Sr2LaZnTe2 (space group P-3m1) by r2SCAN → density 4.92 g/cm^3, signed distance to the hull of all other phases (positive above) 231 meV/atom, cohesive energy (E_coh) 3.49 eV/atom, DOS at the Fermi level 0.54 per eV per atom